| Crystal | Case | Method | Remark | Segregation energy ΔE_seg from a bulk Rh substitutional site (negative if bound) [eV] |
|---|---|---|---|---|
| Si at the Σ9 (221)[1-10] symmetric tilt grain boundary in fcc Rh | substituting for Rh 0.6 Å from the boundary plane, one solute atom per 0.87 nm² | DFT (r2SCAN) | this method missed its lab check | -0.55 |